## trigonal CdHg₂S₃(112̄0) slab [P3m1], 8.3 Å thick
Stillinger-Weber (force field) results
surface energy σ: 0.75 J m⁻²

## rutile-type rhodium dioxide, In on the Rh site, 1 in every 8 substituted
optB86b-vdW results
near-Fermi-level density of states (DOS, window half-width ≈ 0.4 eV): 0.581 states/eV per atom

## Mo2WTe6, sheet
HSE06 results
electron affinity (EA): 3.49 eV

## monoclinic TiSnSSe₃ [Pm], ultrathin sheet, 2L
PBE+D3(BJ) results
cleavage energy E_cl: 0.40 J m⁻²

## Ge3Si7 [Imm2], As substituting for Si (site 2 of 4), 2.86% As
PBEsol results
remark: doubtful: the k-points may have missed a band edge, or a crossing of bands
calculated width of the largest electronic gap close to E_F: 0.406 eV
experiment: Si0.7Ge0.3 (alloy, amorphous): optical gap 1.55 eV (film, hydrogenated (a-Si1-xGex:H), glow discharge)

## tetragonal hafnium oxide (HfO₂) [P4₂/nmc], (100) surface, 7.1 Å thick
HSE06@PBE results
IP: 7.08 eV

## monoclinic Bi₂ScSbS₃Te₃ [Cm]
optB88-vdW results
direction-averaged hole mass m_h (harmonic mean): 0.259 m0
Voigt–Reuss–Hill shear modulus: 19.33 GPa
E_Hill: 48.03 GPa
highest Γ-point phonon frequency of the simulation cell: 239.2 cm⁻¹
ΔH_mix relative to Bi₂Sb₂S₃Te₃ (Cm) and Bi₂Sc₂S₃Te₃ (Cm): -12.68 meV/atom

## CdCl2-type CdBr2 [R-3m], sheet, 2 layers
PBE+D3(BJ) results
IP: 7.20 eV

## B1 silver bromide, Zn on the Ag site, 1 in every 16 substituted
PBEsol results
substitution energy: 0.25 eV

## CdI2-type magnesium bromide [P3̄m1], ultrathin sheet, 4L
PBE+D3 results
cleavage energy E_cl: 0.27 J m⁻²

## AlB2-type titanium diboride [P6/mmm], Sc on the Ti site, 1 in every 8 substituted
PBEsol results
substitution energy: 0.72 eV

## rhombohedral CuZnSe₂(112̄0) slab [R3m], 5.8 Å thick
PBE+D3(BJ) results
WF: 5.60 eV